{"formula": "NiIr", "sg": "P4/mmm", "xc": "DFT (r2SCAN)", "distance between the nearest nickel and iridium atoms [angstrom]": 2.58}
{"formula": "cobalt sulphate", "sg": "F-43m", "xc": "r2SCAN+U", "distance between the nearest sulfur and oxygen atoms [angstrom]": 1.46, "distance between the nearest cobalt and oxygen atoms [angstrom]": 1.94}